formula	space group	system	functional	remark	result	observed
Ti2GeSi3	C222	neutral Ti vacancy (site 3 of 3), 24-atom cell, from the pure elements	DFT-r2SCAN	doubtful: it includes the strain energy of another functional's geometry	defect formation energy 3.99 eV	-
TiWSi4	F222, no. 22	(110)-oriented surface, 8.1 Å slab	DFT-PBEsol	-	work function φ 4.36 eV	-
AlIn5N6	P31m	-	DFT-r2SCAN	-	max. Γ phonon freq. (computed cell) 668.5 1/cm; ΔH_mix relative to AlN (P63mc) and InN (P63mc) 18.75 meV/atom	-
GaBP2	R3m, no. 160	neutral gallium-site vacancy, +1% biaxial strain in the (0001) plane (cubic {111}), 28-atom supercell	DFT-PBEsol	doubtful	calculated largest energy gap near the Fermi level 0.317 eV	-
NbVN2	P-6m2, no. 187	(11-20)-oriented surface, 7.2 Å slab	DFT-PBEsol	-	surface energy 2.83 J/m2	-
rock-salt InN	Fm-3m	neutral N vacancy, 32-atom cell, N-rich	PBE+D3(BJ)	doubtful: it includes the strain energy of another functional's geometry	defect formation energy 1.28 eV	-
SrMg2CO	P3m1, no. 156	(11-20)-oriented surface, 3.7 Å slab	MACE-MPA-0+D3(BJ) (machine-learned potential)	-	surface energy 1.02 J/m2	-
BaSrTiPbO6	Cm, no. 8	-	revPBE	-	enthalpy of formation -2.22 eV atom⁻¹	-
CoNi2	P-3m1	-	DFT-PBEsol	-	atomic volume 10.5 Å³ per atom	-
LaIrGe3	I4mm	(100) surface, 8.8 Å film	DFT-r2SCAN	-	surface energy 1.06 J/m2	-
NbMo2WSe8	Pmm2	-	GFN1-xTB (tight binding)	-	atomic volume 18.9 Å³ per atom	-
zinc-blende GaAs	F-43m	(110) surface, 4.0 Å film	SCAN	-	conduction band minimum below the vacuum level 3.64 eV	electron affinity 4.07 eV (single crystal, (110) face, photoelectric threshold minus gap)